When WTeO6 [#148] is calculated with r2SCAN, the minimum tellurium–oxygen bond distance d_min is 1.90 Å and the minimum tungsten–oxygen bond distance d_min is 1.90 Å.